| crystal | symmetry | system | functional | remark | result |
|---|---|---|---|---|---|
| vacant O site in amorphous Al–Sn–Zn oxide (Al:Sn:Zn = 1:2:4) | - | O environment 1Sn + 3Zn, 4-site mean | HSE06 | a learned potential made the glass; not checked against measurements; the RPA puts such levels lower in energy | E_CBM - E(2+/0) 0.37 eV; depth of the ε(+2/0) transition level below the CBM, after any downhill hop at each charge 0.13 eV; E_C − ε(+2/0), both charge states at one site 0.37 eV |
| H interstitial in amorphous In-W-O (In:W = 14:1) | - | 156-atom supercell, sample 3 | HSE06 (relaxed in HSE06) | a learned potential made the glass; not checked against measurements; the RPA puts such levels lower in energy | (+1/-1) CTL below the CBM (minimum-energy site for each charge, hydridic H only at -1) -1.21 eV; thermodynamic (+1/-1) level measured downwards from the conduction band minimum, with the site optimized separately for each charge state -0.93 eV |
| H interstitial in amorphous Sn-Zn-O (Sn:Zn = 1:1) | - | 155-atom supercell, sample 4 | DD-PBE0 | a learned potential made the glass; not checked against measurements | (+1/-1) CTL below the CBM (minimum-energy site for each charge, hydridic H only at -1) -0.75 eV; thermodynamic (+1/-1) level measured downwards from the conduction band minimum, with the site optimized separately for each charge state -0.14 eV |
| V_O defect in amorphous In-Zn oxide, In/Zn = 1/2 | - | 156-atom supercell, sample 5 | r2SCAN | a learned potential made the glass; not checked against measurements; the RPA puts such levels lower in energy; the neutral vacancy may ionise in a larger cell | thermodynamic (+2/0) level measured downwards from the conduction band minimum, with the site optimized separately for each charge state -0.52 eV |
| amorphous indium gallium magnesium oxide (In:Ga:Mg = 1:1:1 in atomic ratio) with interstitial hydrogen | - | averaged over sites | HSE06 (relaxed in HSE06) | a learned potential made the glass; not checked against measurements; the RPA puts such levels lower in energy; some of its traps are shallow in r2SCAN, and may ionise in a larger cell | E_CBM - E(+/−) -0.22 eV; depth of the ε(+1/-1) transition level below the CBM, after any downhill hop at each charge -0.27 eV |
| amorphous indium magnesium zinc oxide (In:Mg:Zn = 3:1:2 in atomic ratio) with interstitial hydrogen | - | averaged over sites | DD-PBE0 | a learned potential made the glass; not checked against measurements; some of its traps are shallow in r2SCAN, and may ionise in a larger cell | E_CBM - E(+/−) -0.38 eV; depth of the ε(+1/-1) transition level below the CBM, after any downhill hop at each charge -0.40 eV |
| O-site Cl in amorphous Ga-Zn mixed oxide ([Ga]:[Zn] = 5:1) | - | at the position of a host O atom formerly bound to Ga (1.79 Å), Ga (1.88 Å) and Ga (1.91 Å) | DD-PBE0 | a learned potential made the glass; not checked against measurements; one site in one model; the ion has left its site, so it's more like an interstitial near a neutral vacancy | E_CBM - E(+/−) 1.22 eV |
| tetragonal GeSi3 | No. 115 | substitutional Br impurity at the Ge site, chemically ordered alloy | DD-RSH-CAM | this method missed its lab check | E_CBM - E(+/0) 0.14 eV |
| self-trapped holes (a peroxide at charge +2) in amorphous Ga-Zn oxide (Ga:Zn = 1:1) | - | average taken over sites lying at the VB edge E_V | DD-PBE0 | a learned potential made the glass; not checked against measurements, and a related check on crystals missed | E_CBM - E(2+/0) 2.76 eV; E(2+/0) - E_VBM 1.45 eV |
| an O vacancy holding one H in amorphous In-Sn-Zn oxide (In:Sn:Zn = 4:1:1) | - | mean over sites | HSE06 | a learned potential made the glass; not checked against measurements; the RPA puts such levels lower in energy; some of its traps are shallow in r2SCAN, and may ionise in a larger cell; leaves out sites that trap nothing; at some sites another trap is over 1 eV lower | E_CBM - E(+/−) -1.11 eV; depth of the ε(+1/-1) transition level below the CBM, after any downhill hop at each charge -1.37 eV |
| interstitial H in amorphous In-W-Zn oxide (In:W:Zn = 3:1:2) | - | 155-atom sample no. 2 | HISS | a learned potential made the glass; not checked against measurements | (+1/-1) CTL below the CBM (minimum-energy site for each charge, hydridic H only at -1) 0.11 eV; thermodynamic (+1/-1) level measured downwards from the conduction band minimum, with the site optimized separately for each charge state 0.64 eV |
| interstitial O in amorphous In-Ga-Zn oxide (In:Ga:Zn = 1:1:2) | - | at a site where it rests at charge 0 as a peroxide ion, with O bonded to Ga at 1.97 Å, Ga at 2.05 Å, and O bonded to Ga at 1.92 Å, Zn at 1.95 Å | r2SCAN | a learned potential made the glass; not checked against measurements, and a related check on crystals missed; the RPA puts such levels lower in energy; one site in one model; includes a lasting rearrangement of the glass | E_CBM - E(0/2−) 0.79 eV |